Simulation summary

Compound, Space group, System, Theory, Result
rutile TiO2, P42/mnm, interstitial P, "the study of a defect (r²SCAN, against HSE06's band edges, with one trapped carrier's self-interaction removed)", defect formation enthalpy at mid-gap EF under the growth conditions most favourable to the defect -4.52 eV
thortveitite-type indium pyrosilicate, -, iron interstitial, "the study of a defect (r²SCAN, against HSE06's band edges)", defect formation enthalpy at mid-gap EF under the growth conditions most favourable to the defect 0.60 eV; interstitial formation energy at mid-gap (elemental reference) 0.60 eV
zinc-blende gallium mononitride, -, argon interstitial, "the study of a defect (r²SCAN, against HSE06's band edges)", defect formation enthalpy at mid-gap EF under the growth conditions most favourable to the defect 11.93 eV; interstitial formation energy at mid-gap (elemental reference) 11.93 eV
BaAg2GeS4, I-42m, silver vacancy, "the study of a defect (r²SCAN, against HSE06's band edges)", defect formation enthalpy at mid-gap EF under the growth conditions most favourable to the defect -0.48 eV
Sb16Se21S3, P-1, Li on Sb's site, "the study of a defect (r²SCAN+rVV10, against HSE06's band edges)", defect formation enthalpy at mid-gap EF under the growth conditions most favourable to the defect 0.20 eV
In4SbAs3, P-43m, oxygen interstitial, "the study of a defect (r²SCAN+rVV10, against HSE06's band edges)", defect formation enthalpy at mid-gap EF under the growth conditions most favourable to the defect 1.89 eV; interstitial formation energy at mid-gap (elemental reference) -1.03 eV
MgCdSe2, P-4m2, substitutional copper on the cadmium site, "the study of a defect (r²SCAN+rVV10, against HSE06's band edges, with one trapped carrier's self-interaction removed)", defect formation enthalpy at mid-gap EF under the growth conditions most favourable to the defect 0.34 eV
SrSI, C2/m, substitutional nitrogen on the sulfur site, "the study of a defect (r²SCAN+rVV10, against HSE06's band edges)", defect formation enthalpy at mid-gap EF under the growth conditions most favourable to the defect 3.69 eV
beta-trisilicon tetranitride, -, substitutional indium on the silicon site, "the study of a defect (r²SCAN, against HSE06's band edges, with one trapped carrier's self-interaction removed)", defect formation enthalpy at mid-gap EF under the growth conditions most favourable to the defect 2.44 eV
Zn2TeSe, R3m, Si on Te's site, "the study of a defect (r²SCAN+rVV10, against HSE06's band edges, with one trapped carrier's self-interaction removed)", "defect formation enthalpy at mid-gap EF under the growth conditions most favourable to the defect 1.98 eV; E_form (lowest-energy defect site, midgap EF, growth conditions favouring the defect) 1.98 eV"
AgHg2InS4, Cm, substitutional strontium on the indium site, "the study of a defect (r²SCAN+rVV10, against HSE06's band edges)", defect formation enthalpy at mid-gap EF under the growth conditions most favourable to the defect 1.06 eV
Mg3V2O8 (magnesium orthovanadate), Cmce, substitutional tin on the vanadium site, "the study of a defect (r²SCAN, against HSE06's band edges, with one trapped carrier's self-interaction removed)", defect formation enthalpy at mid-gap EF under the growth conditions most favourable to the defect 1.70 eV
Al2BiP, I-42d, oxygen interstitial, "the study of a defect (r²SCAN+rVV10, against HSE06's band edges)", defect formation enthalpy at mid-gap EF under the growth conditions most favourable to the defect 3.01 eV; interstitial formation energy at mid-gap (elemental reference) -2.61 eV
B1 zinc monoxide, -, gallium interstitial, "the study of a defect (r²SCAN, against HSE06's band edges)", defect formation enthalpy at mid-gap EF under the growth conditions most favourable to the defect 2.22 eV; interstitial formation energy at mid-gap (elemental reference) 1.31 eV
orthorhombic calcium metagermanate perovskite, -, substitutional tin on the calcium site, "the study of a defect (r²SCAN, against HSE06's band edges, with one trapped carrier's self-interaction removed)", defect formation enthalpy at mid-gap EF under the growth conditions most favourable to the defect -0.42 eV
Bi2O2S (bismuth oxysulphide), Pnnm, chlorine interstitial, "the study of a defect (r²SCAN, against HSE06's band edges)", defect formation enthalpy at mid-gap EF under the growth conditions most favourable to the defect 1.04 eV; interstitial formation energy at mid-gap (elemental reference) -0.85 eV
h-boron nitride, P63/mmc, substitutional iron on the boron site, "the study of a defect (r²SCAN+rVV10, against HSE06's band edges)", defect formation enthalpy at mid-gap EF under the growth conditions most favourable to the defect 4.22 eV
HfZrO4, P-4m2, Co on Hf's site, "the study of a defect (r²SCAN, against HSE06's band edges)", defect formation enthalpy at mid-gap EF under the growth conditions most favourable to the defect 0.57 eV
NaLi2LaBi2, P-3m1, cobalt interstitial, "the study of a defect (r²SCAN+rVV10, against HSE06's band edges)", defect formation enthalpy at mid-gap EF under the growth conditions most favourable to the defect 1.81 eV; interstitial formation energy at mid-gap (elemental reference) 1.81 eV
Cu2HgIn2S5, Cm, substitutional tin on the copper site, "the study of a defect (r²SCAN, against HSE06's band edges)", defect formation enthalpy at mid-gap EF under the growth conditions most favourable to the defect 1.39 eV
MgZnTe2, P-4m2, Ag on Mg's site, "the study of a defect (r²SCAN+rVV10, against HSE06's band edges)", defect formation enthalpy at mid-gap EF under the growth conditions most favourable to the defect 0.13 eV
Ag2MgGeO4, I-4, hydrogen interstitial, "the study of a defect (r²SCAN, against HSE06's band edges)", defect formation enthalpy at mid-gap EF under the growth conditions most favourable to the defect 0.76 eV
Bi14MoO24, P1, carbon interstitial, "the study of a defect (r²SCAN, against HSE06's band edges)", defect formation enthalpy at mid-gap EF under the growth conditions most favourable to the defect 1.17 eV; interstitial formation energy at mid-gap (elemental reference) 0.37 eV
BiS2 (bismuth disulfide), C2/m, substitutional titanium on the bismuth site, "the study of a defect (r²SCAN+rVV10, against HSE06's band edges)", defect formation enthalpy at mid-gap EF under the growth conditions most favourable to the defect 1.70 eV
protoenstatite (magnesium metasilicate), -, silicon interstitial, "the study of a defect (r²SCAN, against HSE06's band edges)", defect formation enthalpy at mid-gap EF under the growth conditions most favourable to the defect 3.89 eV; interstitial formation energy at mid-gap (elemental reference) 3.89 eV
beta-bismuth orthoniobate, -, zinc interstitial, "the study of a defect (r²SCAN, against HSE06's band edges)", defect formation enthalpy at mid-gap EF under the growth conditions most favourable to the defect 1.20 eV; interstitial formation energy at mid-gap (elemental reference) 0.25 eV
Ag2CdSnSe2S2, C2, substitutional gallium on the tin site, "the study of a defect (r²SCAN+rVV10, against HSE06's band edges)", defect formation enthalpy at mid-gap EF under the growth conditions most favourable to the defect 0.51 eV
pyrochlore cadmium pyrotantalate, -, beryllium interstitial, "the study of a defect (r²SCAN, against HSE06's band edges)", defect formation enthalpy at mid-gap EF under the growth conditions most favourable to the defect -1.08 eV; interstitial formation energy at mid-gap (elemental reference) -4.26 eV
Pb4Zr3TiO12 (PZT 75/25), I4mm, tin interstitial, "the study of a defect (r²SCAN, against HSE06's band edges, with one trapped carrier's self-interaction removed)", defect formation enthalpy at mid-gap EF under the growth conditions most favourable to the defect 1.33 eV; interstitial formation energy at mid-gap (elemental reference) 0.54 eV
CuZn2GaTe4, I-42m, Cr on Ga's site, "the study of a defect (r²SCAN, against HSE06's band edges)", defect formation enthalpy at mid-gap EF under the growth conditions most favourable to the defect 0.95 eV
Cu2Ga2Te3S, C2, substitutional iron on the copper site, "the study of a defect (r²SCAN+rVV10, against HSE06's band edges)", defect formation enthalpy at mid-gap EF under the growth conditions most favourable to the defect 0.66 eV
Ca2MgO3, P-3m1, Na on Ca's site, "the study of a defect (r²SCAN, against HSE06's band edges, with one trapped carrier's self-interaction removed)", "defect formation enthalpy at mid-gap EF under the growth conditions most favourable to the defect -1.39 eV; E_form (lowest-energy defect site, midgap EF, growth conditions favouring the defect) -1.39 eV"